formula & symmetry & theory & remark & lowest optical phonon at the zone centre (negative if imaginary) [cm⁻¹] \\
\hline
HfNb$_{6}$C$_{2}$N$_{5}$ & No. 44 & PET-MAD-S 1.6 (machine-learned potential) & - & -237.1 \\
lead ferrotantalate & No. 25 & MACE-MPA-0 (machine-learned potential) & not the ground state & -32.54 \\